First-principles data

formula	space group	system	experiment	method	remark	result
trigonal potassium zinc cobalt hydride K2ZnCoH6	P-3m1	-	-	rev-vdW-DF2+SOC	-	magnetization M 0.06 μB/atom
cubic Ca3Po4Sr	Pm-3m	-	-	DFT-PBEsol	-	onset energy of strong light absorption (abs. coeff. 10/μm) 2.271 eV; reflectivity at 589 nm 32.92 %; index of refraction n for 589 nm light 3.671; Im(ñ) at 589 nm 0.268; index of refraction n for 193 nm light 1.094; Im(ñ) at 193 nm 2.164
trigonal scandium gallium aluminum oxide ScGaAl2O6	P-3m1	+1.5% strain applied along the [0001] axis	-	DFT-r2SCAN	-	energy difference ΔE with respect to the unstrained lattice 1.839 meV/atom; uniaxial normal stress (compression negative) 4.341 GPa
Y2InGa2N5	I4mm	-	-	OFR2	-	atomic volume 12.4 A^3/atom
monoclinic Pd-Ag-Au compound Pd4AgAu2	C2	C2 ordered phase	-	PET-OMat-S (machine-learned potential)	-	atomic volume 16.3 A^3/atom
trigonal bismuth iron fluoride BiFe2F9	P321	-	-	DFT-PBEsol	not the ground state	magnetization M 0.83 μB/atom
Hf3VCo4	P4/mmm	+2% biaxial strain in the (001) plane, other dimensions held	-	DFT-r2SCAN	-	magnetization M 0.64 μB/atom
monoclinic B3Ga2N5	Cm	ε_biax = -0.75% in the (010) plane	-	DFT-r2SCAN	-	energy difference ΔE with respect to the unstrained lattice 2.201 meV/atom; mean in-plane stress (negative in compression) -5.569 GPa
SnSb3	R-3m	-	-	WC	doubtful: it includes the strain energy of another functional's geometry	ΔE_f 0.00 eV per atom
inverse Heusler CoGeMn2	F-43m	ε_biax = -2.25% in the (001) plane	-	PBEsol+SOC	-	density of states N(E) averaged over approximately E_F ± 0.2 eV 0.782 states/eV per atom; maximum site-projected spin moment 2.573 μB; max. abs. orbital moment on a single atom 0.024 μB
tetragonal As3In5P2	I-4m2	ε_biax = +0.8% in the (110) plane	-	DFT-r2SCAN	-	energy difference ΔE with respect to the unstrained lattice 0.897 meV/atom; mean in-plane stress (negative in compression) 0.662 GPa
anatase hafnium dioxide	-	-	HfO2 (phase not stated): smallest direct gap = 5.9 eV	PBEsol+U	-	calculated lowest direct band-gap energy E_dir 4.645 eV
rhombohedral As4Ga4In3Sb3	R3m	-	-	DFT-r2SCAN	-	lattice parameter a 4.284 Å; length of lattice vector c 73.67 Å; density ρ 5.482 g/cm^3; avg. NN distance r_NN 2.568 Å; minimum first-shell coordination distance d_min of As 2.451 Å; first-shell As bond distance (max.) 2.647 Å
monoclinic C2H8CdI2N4O2	P2_1/c	-	-	rVV10	without LO-TO splitting	highest Γ-point phonon frequency 3477 cm^-1
orthorhombic yttrium trifluoride (YF3)	Pmmn	-	-	DFT-HSE06	doubtful	electron effective mass 2.22 mₑ
Ag2In4BiSbSe4	C222	-	-	DFT-HSE06	-	calculated band gap 0.00 eV
monoclinic C24H28N2O4	C2/c	under 3 GPa	-	optB88-vdW	-	calculated band gap 1.44 eV
tetragonal barium tantalum carbide BaTa4C6	P4/mmm	+2% strain along [110], no Poisson relaxation	-	DFT-r2SCAN	-	avg. NN distance r_NN 2.191 Å; minimum first-shell coordination distance d_min of Ba 3.024 Å; first-shell Ba bond distance (max.) 3.240 Å
monoclinic niobium palladium nickel silicide NbPdNi2Si4	Pm	-	-	DFT-r2SCAN	-	density of states N(E) averaged over approximately E_F ± 0.2 eV 0.342 states/eV per atom
cubic Mg-Li compound MgLi3	Pm-3m	-	-	GW (G0W0 from PBE)	doubtful	Fermi-surface average of v_F 7.631 10⁵ m/s
Mg6GeO8	Fm-3m	-	-	BLYP	-	calculated band gap 4.64 eV
monoclinic S2Te2Y3	C2/m	-	-	DFT-r2SCAN	-	atomic volume 29.9 A^3/atom
tetragonal BiNiPdSbSr	P4/nmm	-	-	DFT-PBEsol	-	ΔE_f -0.60 eV per atom
orthorhombic Cu2GeTe4Zn	Aem2	-	-	DFT-r2SCAN	-	atomic volume 27.4 A^3/atom
orthorhombic Ru-Ag-Cu compound Ru2AgCu3	Amm2	-	-	HISS	-	atomic volume 13.5 A^3/atom
SbN9	R-3	-	-	r²SCAN+D3(BJ)	-	reciprocal of the direction-averaged inverse hole effective mass 1.322 mₑ
Na4TaNb3N8	P-4	-	-	SevenNet-l3i5 (machine-learned potential)	-	single-crystal elastic constant C44 38.67 GPa; Hill-averaged Poisson ratio 0.306; polycrystalline P-wave velocity 5.083 km/s; transverse elastic wave velocity in the polycrystal 2.688 km/s; Debye temperature from elastic constants 353.2 K
SrAgAs	I41md	-	-	rSCAN	doubtful: it includes the strain energy of another functional's geometry	ΔE_f -0.83 eV per atom
trigonal Cd3MgSSe3	P3m1	-	-	PET-OMat-S (machine-learned potential)	-	ΔE_f -0.78 eV per atom
tetragonal Rh-In compound RhIn3	P4_2/mnm	+2.25% biaxial strain in (110), no Poisson relaxation	-	DFT-r2SCAN	-	density of states N(E) averaged over approximately E_F ± 0.4 eV 0.365 states/eV per atom; energy difference ΔE with respect to the unstrained lattice 12.88 meV/atom; mean in-plane stress (negative in compression) 3.950 GPa
monoclinic beryllium zinc selenide BeZnSe2	Pm	-	-	DFT-r2SCAN	-	atomic volume 19.9 A^3/atom
rhombohedral phosphorus	-	-0.5% strain applied along the [1-100] axis	-	N12	-	density of states N(E) averaged over approximately E_F ± 0.2 eV 0.157 states/eV per atom; Fermi-surface average of v_F 6.335 10⁵ m/s